- gas-phase reaction GaMe2(NMe2) → GaHMe2 + MeN=CH2: r2SCAN-D4//PBE0-D3(BJ) (remark: not checked against measurements) ΔH(298 K) of reaction 148.7 kJ mol⁻¹
- the gas-phase reaction AlH3(NMe3) + NH3 → AlH2(NH2)(NMe3) + H2: ωB97M(2)//PBE0-D3(BJ) (remark: not checked against measurements) ΔH(298 K) of reaction -65.2 kJ mol⁻¹
- gas-phase reaction CoCp(CO)2 → Co(CO)2 + Cp: ωB97M-V//PBE0-D3(BJ) in PySCF (remark: not checked against measurements; unsure, as CCSD(T) disagrees) enthalpy change for the reaction at 298 K 314.2 kJ mol⁻¹
- gas-phase ligand-exchange reaction In(CH3)3 + SiH3N(CH3)2 → In(N(CH3)2)(CH3)2 + SiH3CH3: PBE0-D3(BJ)//ωB97X-D3(BJ) (remark: not checked against measurements) molar reaction enthalpy ΔrH at T = 298 K 3.0 kJ mol⁻¹